We ran PBEsol ΔSCF on r²SCAN+rVV10 geometries on a surface W atom (bonded to 10 W, and to Si of the adsorbate; level with the adsorbate-free surface's top heavy atom) beside reacted Si(nPr)(OMe)3 (split into C5H13O2Si (on W) and CH3O (on W)) on bare (110)-oriented tungsten surface (θ = 0.67 nm⁻²) (remark: its lab check passed, but had no case like this; other products may be lower) and found that its core-level W 4f7/2 binding energy (from the Fermi level, calibrated to one measured line) is 30.92 eV and its core-level W 4f7/2 binding-energy shift (relative to the substrate's own line) is -0.47 eV.